Simulation summary

Calculations on the reaction Hf(NMe2)4 → Hf(NMe2)3* + NMe2* (Hf(NMe2)4 = tetrakis(dimethylamido)hafnium) at a full inhibitor layer of acetylacetone (enol) (bound by Hacac + OH* → C5H7O2* + H2O; 2.8 per nm²) on Cu2O(100) with 5.6×10¹⁴ cm⁻² bridging OH (copper native oxide model) (1.43 nm² supercell) with r2SCAN+rVV10 (remark: an unconfirmed saddle) yield a reacting Hf···O separation at the transition state of 2.27 Å, a reacting N···Cu separation at the transition state of 2.89 Å and a reacting Hf···N separation at the transition state of 2.25 Å.